Calculated properties

## shorted metal-ferroelectric-metal structure of Pca2_1 HfO2(001) with W(110) as top and bottom electrodes, 8 cation planes thick, bcc W strained to fit the film, abrupt single-domain model, polarization counted from cubic fluorite, with 1/2 O added and 1/2 H added for each outermost cation at its top interface, polarized away from the top interface, planes counted from the interface that the polarization points away from
r2SCAN+rVV10 results
remark: not checked against measurements
density of states at the Fermi level in cation plane 7: 0.0087 per eV per cation
density of states at the Fermi level in cation plane 8: 0.25 per eV per cation